Calculated properties

Ru(C2H5)Cp(CO)2 adsorbed on Ru(10-15) precovered with 11.8 H per nm², 1.69 nm² cell by rev-vdW-DF2 → shortest Ru_ads–Ru_surf distance 2.72 angstrom, d_min(C–Ru), adsorbate C to surface Ru 1.92 angstrom, d_min(O–Ru), adsorbate O to surface Ru 2.13 angstrom, length of the longest Ru-C bond within the adsorbed species 2.37 angstrom, longest C–C bond in the adsorbed species 1.51 angstrom, length of the longest C-O bond within the adsorbed species 1.23 angstrom